First-principles data

| compound | space group | case | method | result |
|---|---|---|---|---|
| AgZn8Se9 | P1 | short dopant–dopant distance | r²SCAN | binding energy Eb of the defect pair (negative for attraction) -0.221 eV |
| Ga4Ag8Sr | P-1 | substitutional Cu impurity at the Ag site (CuAg) (10-fold site), 1 out of 16 | r²SCAN | density of states within about 0.4 eV of the Fermi energy 0.287 states/eV per atom |